Calculations on Ga on Al's site next to Zr on Al's site in α-Al2O3 (R-3c) (in its lowest form at each charge) with HSE06 (remark: not checked against measurements) yield a relaxation volume in charge state -1 with the Fermi level at the valence band maximum of 21.9 Å3, an Ω<sub>rel</sub> for q = -1 with E<sub>F</sub> at the conduction-band minimum of 13.7 Å3, a linear strain dependence of the formation energy under in-plane biaxial tension on (001), defect charge -1, Fermi level pinned at the valence band edge of -729 meV/% and a first derivative of the defect formation energy with respect to tensile strain, [100] uniaxial stress, q = -1, Fermi level pinned at the top of the valence band of -255 meV/%.

With PBEsol, we obtain for the tetragonal (P42/nmc) phase of Hf<sub>0.5</sub>Zr<sub>0.5</sub>O<sub>2</sub> doped with Ho on 12.5% of cation sites, with 3.12% of the O sites vacant for charge compensation (stress-free, one quasi-random Hf14Zr14Ho4O62 cell) (remark: the same calculation in r2SCAN+rVV10 missed its lab check) a ΔE relative to the polar Pca2_1 phase of -15.0 meV per formula unit.

Calculations on the reaction Si-F + H2S → Si-SH + HF of one molecule with one Si-F bond in fluorosilicate glass (SiOF) with 7% F (modelled as Si36F8O68) (at one 1.58 Å bond picked as typical, with the attacked Si bonded to F at 1.58, O at 1.61, O at 1.61 and O at 1.61 Å, and the leaving F to 1 Si) with r2SCAN+rVV10 (remark: this method missed its lab check on reaction energies; the glass is a bond-switching model) yield a free energy change of the reaction at 25 °C with the by-product evolved as gas and every gaseous species at 1 bar of 1.08 eV, a free energy change of the reaction at 400 °C with the by-product evolved as gas and every gaseous species at 1 bar of 1.12 eV and a free energy change of the reaction at 900 °C with the by-product evolved as gas and every gaseous species at 1 bar of 1.13 eV.

Calculations on the N-vacancy pair (NO–VO) in sinoite (disilicon dinitride oxide) (in its lowest form at each charge) with DD-r2SCAN (remark: not checked against measurements) yield a lowest eigenvalue of the elastic dipole tensor in charge state +1, with the Fermi level at the VBM (positive for lattice expansion) of 5.2 eV, an intermediate principal value of the elastic dipole tensor (positive = expansive) for charge state +1, Fermi level at the VBM of 7.4 eV and an elastic dipole tensor, max. principal value (q = +1, E<sub>F</sub> at VBM, > 0 for expansion) of 9.2 eV.

With DD-PBE0 on HSE06 geometries, we obtain for interstitial Ru (Ru<sub>i</sub>) in α-gallium(III) nitride (charge +1, spin 1/2, about Cs symmetry, nucleus: Ga with 4 N at 1.94 to 1.95 Å, 4.12 Å from the atom with the most spin, mean of 2 alike) (remark: this charge is never the stable one; the isotropic part lacks core polarization) a ⁶⁹Ga isotropic hyperfine coupling of 28.6 MHz and an anisotropic part (A∥ − a<sub>iso</sub>)/2 of the ⁶⁹Ga hyperfine interaction of 0.94 MHz.

With r2SCAN+rVV10, we obtain for the etch step (*O)2TiF2 + HF(g) + H2O(g) → (*O)TiF3 + *OH + H2O(g) (HF breaking the Ti-O back bond, with H2O as the proton's relay; once the site has reacted with 1 HF; Ti in place of the reacting Si atom; the site also has a dative bond to *OH) on SiO<sub>2</sub>(101) surface in the α-cristobalite phase with a silanol number of 4.9 OH/nm² (single silanols) (1.63 nm² cell) (remark: the path runs on past a lower adduct) a position of the slab's highest occupied electronic level after the step and loss of any gaseous product (vacuum level set to zero) of -8.03 eV and a vacuum-referenced energy of the slab's lowest unoccupied state after reaction and desorption of any volatile product of -4.30 eV.

Calculations on vacancy-assisted Zn migration in rhodium aluminide (RhAl) (No. 221) (on Al's site, paired with a vacancy of Al, rich limits set by the pure elements or spontaneous vacancies, ignoring other compounds) with RPBE on r2SCAN geometries (remark: the same calculation in r2SCAN missed its lab check; diffusion in real samples may be far faster) yield a Q with thermal equilibrium vacancies (Rh-rich limit) of 1.98 eV and a Q with thermal equilibrium vacancies (Al-rich limit) of 3.57 eV.

Calculations on solid Os(C5Me5)(C11H11) (C11H11 has SMILES Cc1ccc(C)[c-]2cccc12) (molecular crystal, space group P21/c, 4 formula units per primitive cell, hypothetical packing copied from the Ru analogue) with r2SCAN+rVV10//rev-vdW-DF2 (remark: the same calculation in rev-vdW-DF2 missed its lab check on differences between like compounds) yield an energy of sublimation in the static-lattice approximation of 128.1 kJ mol⁻¹ and a sublimation enthalpy at 298 K from the static energy with a −2RT correction of 123.2 kJ mol⁻¹.

With r2SCAN, we obtain for the bound C–vacancy pair, with the vacancy on the N site, in divanadium nitride (V<sub>2</sub>N) (No. 162) (the lowest of the inequivalent N sites, C next to 6 V) (remark: not checked against measurements; the lowest interstitial has a host atom off its site, which may take a high barrier to reach; in the undisturbed crystal it would dissolve less, bind to vacancies more strongly and perhaps move faster) a binding energy of interstitial carbon to the vacancy excluding ZPE (positive for attraction) of 2.22 eV and a vacancy trapping energy of interstitial carbon with zero-point correction (positive when trapping is favorable) of 2.22 eV.

With LAK on r2SCAN geometries, we obtain for a Zn atom (bonded to 4 O; 2.37 Å from the defect) at interstitial H (charge -1; as a hydroxyl; nearest metals Zn at 2.4 Å, Zn at 2.4 Å, In at 2.6 Å, In at 2.7 Å and Zn at 2.7 Å) in amorphous indium-zinc oxide (1:2 In:Zn) (remark: such values missed their lab check; a learned potential made the glass; it may ionize in a larger cell; metals trap two of the electrons, and in HSE06 such forms are almost never as stable as charge +1; includes a lasting rearrangement of the glass) an electric quadrupole interaction constant C_Q(⁶⁷Zn) of 20.3 MHz.

Calculations on a C atom (in C3H9Si; bonded to 3 H and Si; one of 3 alike) of the adsorbed product of the step N-H* + SiMe3(NMe2) → N-SiMe3* + HNMe2 on θ-TaN(0001), with a full layer of NH in the places of the next N (coverage 1.12 per nm²) with r2SCAN on r2SCAN+rVV10 geometries (remark: an idealized termination; the program warned about the relaxation's electronic state; the product may have lower forms) yield a ground-state partial charge on C from Bader analysis of -0.69 e.

Calculations on polar Pca2₁ HfO<sub>2</sub> containing Lu on 6.25% of cation sites together with compensating O-site vacancies on 1.56% of O sites ((111) film at -2% biaxial strain, one quasi-random Hf30Lu2O63 cell, lowest unconstrained path found for polarization reversal in 32 formula units) with HSE06 on r2SCAN+rVV10 geometries (remark: not checked against measurements) yield a ferroelectric switching barrier of 29.5 meV per formula unit.

With r2SCAN, we obtain for a Ga atom (bonded to 4 O; 3.89 Å from the defect) at an O vacancy holding one H (charge +1; as H on metal; the missing O was bonded to 2 In, 1 Ga and 1 Zn; nearest metals Ga at 2.1 Å, In at 2.2 Å, Zn at 2.3 Å, In at 2.9 Å and Ga at 3.5 Å) in amorphous In-Ga-Zn oxide (In:Ga:Zn = 2:3:1) (remark: not checked against measurements; a learned potential made the glass; without the cell's charged background, about 0.2 eV higher per unit of positive charge; with the core hole its sign may differ) a Ga 1s XPS binding energy shift (initial-state approximation) referenced to the mean of all Ga sites in the defect-free film of 0.11 eV and an initial-state Ga 1s core-level binding energy shift relative to the same atom in the defect-free structure of 0.09 eV.

Calculations on the Ge-Ge pair (GeZr–GeZr) in monoclinic zirconium dioxide (No. 14) (charge +1, spin 1/2, about Ci symmetry, nucleus: Zr with 7 O at 2.05 to 2.30 Å, 4.52 Å from the atom with the most spin, mean of 2 alike) with HSE06 (remark: the isotropic part is numerically unsure by about 3 MHz; the isotropic part lacks core polarization) yield a ⁹¹Zr Fermi contact term A<sub>iso</sub> of -0.54 MHz.

With rev-vdW-DF2, we obtain for the reaction of adsorbed cyclo[CCH(O)CH<sub>2</sub>CH<sub>2</sub>CHCHCH<sub>2</sub>CH<sub>2</sub>] with adsorbed O to adsorbed cyclo[CCH(O)CH<sub>2</sub>CH<sub>2</sub>CCHCH<sub>2</sub>CH<sub>2</sub>] and OH on Rh(100) (remark: this method missed its lab check) an activation energy E<sub>a</sub> (reference: reactants adsorbed separately) of 1.12 eV.

Calculations on atomic N adsorbed on graphite(0001) (coverage 0.77 per nm²) with r2SCAN+rVV10 (remark: not checked against measurements) yield an E<sub>ad</sub> (negative values indicate attraction to the surface) of -0.39 eV and an E(adsorbate/surface) − E(surface) − ½E(N<sub>2</sub>) of 4.40 eV.

Calculations on a Si atom (bonded to 3 H and O) of gaseous silanol (SiH3(OH)) (isolated molecule) with CCSD(T) with a fixed core hole on r2SCAN+rVV10 geometries yield a ΔBE(Si 2p3/2) vs. gas-phase SiH<sub>4</sub> (reference Si bonded to 4 H) of 0.50 eV.

With r2SCAN, we obtain for an In atom (bonded to 6 O; to 5 O without the defect; 2.53 Å from the defect) at interstitial H (charge -1; as a hydroxyl; nearest metals In at 2.5 Å, In at 2.7 Å, In at 2.8 Å, In at 3.2 Å and In at 3.3 Å) in non-crystalline In–Ga–Zn oxide with [In]:[Ga]:[Zn] = 4:1:1 (remark: such values missed their lab check, which had only other elements; a learned potential made the glass; metals trap two of the electrons, and in HSE06 such forms are almost never as stable as charge +1; includes a lasting rearrangement of the glass) a ¹¹⁵In C_Q of -184 MHz and a quadrupolar asymmetry parameter η<sub>Q</sub> of 0.79.

Calculations on a Zn atom (bonded to 4 O; 3.68 Å from the defect) (the higher in coupling of 2 such) at interstitial H (charge +1; as a hydroxyl; nearest metals Zn at 2.4 Å, Zn at 2.5 Å, Zn at 2.5 Å, Zn at 2.7 Å and In at 3.2 Å) in non-crystalline In–Ga–Zn oxide with [In]:[Ga]:[Zn] = 1:1:4 with HSE06 on r2SCAN geometries (remark: such values missed their lab check; a learned potential made the glass) yield an electric quadrupole interaction constant C_Q(⁶⁷Zn) of 15.1 MHz.

Calculations on gaseous tBuCHO (name: 2,2-dimethylpropanal) with G0W0@ωB97X-D3(BJ)//ωB97X-D3(BJ) yield a binding energy of occupied level 7 counted down from the HOMO, degenerate levels counted once of 15.2 eV, a binding energy of occupied level 8 counted down from the HOMO, degenerate levels counted once of 15.7 eV, a binding energy of occupied level 9 counted down from the HOMO, degenerate levels counted once of 16.0 eV, a binding energy of occupied level 10 counted down from the HOMO, degenerate levels counted once of 16.5 eV and a binding energy of occupied level 11 counted down from the HOMO, degenerate levels counted once of 18.3 eV.

With HSE06, we obtain for an added Cl atom (bonded to 1 Zr at 2.42 Å and 2 Hf at 2.52 to 2.82 Å; 0.6 Å into the orthorhombic Hf0.5Zr0.5O2 from the interface) at an O vacancy with added Cl (charge 0; spin moment 1 μB; 0.6 Å into the orthorhombic Hf0.5Zr0.5O2 from the interface) in a stack of orthorhombic Hf0.5Zr0.5O2(100) on amorphous SiO2 (remark: one small model of the interface; the alloy is an ordered stand-in) an IAO atomic charge of chlorine in the electronic ground state of -0.16 e.

With PBEsol on HSE06 geometries, we obtain for the Si-Sr pair (SiHf–SrHf) in HZO (HfZrO<sub>4</sub>) (No. 7) (polar orthorhombic phase, Hf and Zr in alternate (001) planes, charge -1, spin 1/2, about C1 symmetry, nucleus: Si with 4 O at 1.66 to 1.68 Å, part of the defect, 3.02 Å from the atom with the most spin) (remark: this charge is never the stable one) a Voronoi spin population of the atom of 0.000 electrons.

Calculations on the N vacancy (VN) in boron nitride (BN) (No. 216) (net spin 1 μB at charge 0 and 0 μB at charge -1) with DD-r2SCAN (remark: a lower electronic state was found; such values missed their lab check) yield a vertical defect-to-conduction-band transition energy, initial charge -1 of 3.31 eV, a vertical emission energy for radiative capture of a hole by the defect in charge state -1 of 3.37 eV and a vertical photoionisation energy for hole release from charge state 0 of 6.64 eV.

With r2SCAN + one-dimensional multiphonon theory with HSE06 coupling, we obtain for In substituting for Hf (InHf) in ferroelectric orthorhombic hafnia (net spin 0 μB at charge -1 and 1 μB at charge -2) (remark: one charge is never the lowest (negative U); one charge would lose its carrier to a band; from an extrapolated curve; such values missed their lab check badly, and real capture can be far faster) a direct multiphonon electron capture cross-section at room temperature, charge state -1 of 4.7e-22 cm².

Calculations on a single Sn adatom at an A step (with a square microfacet) of Pt(111) with transition-state theory on RPBE with PBEsol's prefactor (remark: the same calculation in r2SCAN+rVV10 missed its lab check on barriers) yield a per-path rate constant for interlayer hopping down the step at 25 °C of 1.1e+07 s⁻¹, a per-path rate constant for interlayer hopping down the step at 100 °C of 1.2e+08 s⁻¹, a per-path rate constant for interlayer hopping down the step at 250 °C of 1.8e+09 s⁻¹ and a per-path rate constant for interlayer hopping down the step at 400 °C of 8.4e+09 s⁻¹.

Calculations on a bilayer of MoSiGeN4 (N-Si-N-Mo-N-Ge-N from the bottom) on WSi2N4 sliding from AbBcBbA BaAcAaB to AbBcBbA CbBaBbC stacking (sites lettered from the bottom, anions in capitals, strained to a common lattice) with r2SCAN+rVV10 (remark: not checked against measurements) yield a lattice parameter of 2.917 Å, an isotropic in-plane strain imposed on the WSi<sub>2</sub>N<sub>4</sub> layer of 0.76 %, a biaxial strain of the MoSiGeN4 (N-Si-N-Mo-N-Ge-N from the bottom) layer of -0.85 %, an absolute electrostatic potential step across an isolated MoSiGeN<sub>4</sub> layer on this lattice of 0.576 V, an electrostatic potential step change (top − bottom, in vacuum) of 0.8 mV and a magnitude of ΔP_2D/2 on switching (out-of-plane dipole per unit area) of 0.003 pC/m.

Calculations on atomic Si adsorbed on Si-terminated TaSi2(10-12) precovered with 7.9 Si per nm² (1.53 nm² cell) with rev-vdW-DF2 (remark: this method missed its lab check on clean surfaces) yield a ΔE<sub>f</sub> [SiH<sub>4</sub>(g)/H<sub>2</sub>(g) reference] of 0.01 eV and a coverage-induced change in adsorption energy from the clean surface (positive if weaker) of 0.35 eV.

Calculations on interstitial O near the interface of SiO2 on Si(001) (model 2) (2.4 Å into the Si from interface 1, bonded to 2 Si at charge 0, Fermi level at the VBM of Si, against O2 molecules) with HISS (remark: one site in one model; not checked against measurements) yield an E^f (q = 0) of -3.16 eV.

Calculations on wurtzite GaN alloyed with Mg and Ge at 16.7% and 16.7% of the cation sites, respectively (stress-free, one quasi-random Ga32Mg8Ge8N48 cell, lowest unconstrained path found for polarization reversal in 48 formula units) with HSE06 on r2SCAN+rVV10 geometries (remark: not checked against measurements) yield a ferroelectric switching barrier of 98.9 meV per formula unit.

With rev-vdW-DF2, we obtain for the van der Waals bilayer of monolayer H-WTe<sub>2</sub> on polar monolayer CuInP<sub>2</sub>S<sub>6</sub> (√3×√3 on 1×1 cells, rotated by 30°, the polar layer strained to fit, the polar layer's dipole towards H-WTe2, which lies on its side with the Cu) (remark: not checked against measurements) a valence band offset (H-WTe2's edge minus the polar layer's) of 1.017 eV, a valence band edge of H-WTe2 relative to the vacuum below the polar layer of -5.500 eV, a conduction band offset (H-WTe2's edge minus the polar layer's) of 0.366 eV and a conduction band edge of H-WTe2 relative to the vacuum below the polar layer of -4.366 eV.

Calculations on the conversion of adsorbed dicarbonyl(cyclopentadienyl)ethylruthenium to Ru(CH3CH)Cp(CO)2* + H* on Ru(0001) precovered by 7.5 CO per nm² (1.59 nm² cell) with optB88-vdW//rev-vdW-DF2 (remark: the same calculation in rev-vdW-DF2 missed its lab check on clean surfaces' barriers) yield a reaction barrier measured from the adsorbed reactant of 0.48 eV, an apparent activation energy relative to the gas-phase reactant of -1.81 eV and an E<sub>TS</sub>(covered) − E<sub>TS</sub>(clean), both relative to the gas phase of 0.49 eV.

With r2SCAN, we obtain for the recoil ejection of SiBr from the surface of (2×1)-reconstructed Si(100) surface with one H per dimer atom, of which 5.1 per nm² are then replaced with Br (kick along the outward normal to the group SiBr as a whole, which has 3 Si-Si bonds to the surface and whose Si lies 2.08 Å below the highest atom, 1.18 nm² cell at 0 K) (remark: Bader's method divides the host's own bonds unreliably) a QTAIM charge of the kicked Si atom prior to the kick of 0.58 e and a mean partial charge from Bader analysis on the silicon attached to it before momentum transfer of 0.21 e.